Simulation summary

Crystal & Case & Method & Remark & Segregation energy from the film's middle (negative if favorable) [eV per Ta] \\
\hline
freestanding HfO₂ membrane with (1̄11) faces and 6 cation layers, derived from the monoclinic P21/c polymorph & bare, doped with 1 Ta for Hf and 1 N for O per 44 Å² cell, dopants in the second cation layer & r2SCAN on r2SCAN+rVV10 geometries & the same calculation in r2SCAN+rVV10 missed its lab check & -0.219 \\